First-principles data

Compound & Space group & Case & Functional & Remark & VBM depth below vacuum [eV] \\
\hline
Ga₂BN₂P & #44 & (100) slab, 6.4 Å thick film & DFT-PBEsol & - & 5.43 \\
InScS₂ & #194 & (112̄0) slab, 5.5 Å thick film & DFT-r2SCAN & - & 4.48 \\
Zn5S2SeTe2 & I-4m2 & (100) surface, 4.0 Å film & DFT-r2SCAN & - & 5.32 \\
BiSb₃SeTe₅ & - & 2D form & HSE06@PBE & doubtful & 5.12 \\